Computed values

monoclinic HfO2 (P21/c), C on O's site next to Ta on Hf's site, charge 0, spin 1/2, on the O site with 4 Hf at a mean 2.20 Å, about C1 symmetry, nucleus: O with 3 Hf at 2.04 to 2.15 Å, 2.9 Å from the atom with the most spin
functional: r2SCAN on HSE06 geometries
remark: this charge is never the stable one; in a test radical the isotropic part was over 25% off the all-electron value
¹⁷O Fermi contact term: -10.0 MHz
anisotropic ¹⁷O hyperfine coupling constant b (A∥ = a + 2b): -4.49 MHz

sapphire (alumina), germanium–calcium defect pair (GeAl–CaAl), charge +1, spin 1/2, about C1 symmetry, nucleus: O with 3 Al at 1.86 to 1.94 Å, 1 O at 2.12 Å and 1 Ca at 2.14 Å, 2.12 Å from the atom with the most spin
functional: hybrid DFT (HSE06)
¹⁷O Fermi contact term: -70.5 MHz
anisotropic ¹⁷O hyperfine coupling constant b (A∥ = a + 2b): -71.9 MHz
¹⁷O C_Q: -6.60 MHz
asymmetry parameter η: 0.27
spin-up minus spin-down electron count in the atom's Voronoi cell: 0.429 electrons
net s-electron spin within the atom's projector augmented-wave sphere: 0.011 electrons